Computed values

| crystal | symmetry | method | density of states at the Fermi energy [per eV per atom] |
|---|---|---|---|
| orthorhombic Hf$_{2}$B$_{3}$ | Cmcm, #63 | r2SCAN meta-GGA | 0.23 |